First-principles data

crystal; symmetry; method; remark; formation energy per atom [eV/atom]
hexagonal ScTaInC; #187; RPBE; doubtful: it includes the strain energy of another functional's geometry; -0.54